{"formula": "the reaction HiPr-amd* → iPr-amd* + H* on Al-terminated Ni2Al3(10-11)", "case": "HiPr-amd: N,N'-diisopropylacetamidine, iPr-amd: N,N'-diisopropylacetamidinate", "xc": "RPBE//rev-vdW-DF2", "activation barrier from the adsorbed reactant [eV]": 1.11, "energy of the transition state relative to the gas-phase reactant [eV]": 0.65}
{"formula": "reaction Cu(CF2C(O)CHC(CF3)O)(hfac)* → Cu(CF2C(O)CHC(CF3)O)* + hfac* on Al/Cu-terminated η2-CuAl(001) (axes b < c < a)", "case": "hfac: hexafluoroacetylacetonate", "xc": "optB88-vdW//rev-vdW-DF2", "remark": "the same calculation in rev-vdW-DF2 missed its lab check; only an estimate, as no saddle converged; further bonds break past the saddle", "activation barrier from the adsorbed reactant [eV]": 0.34}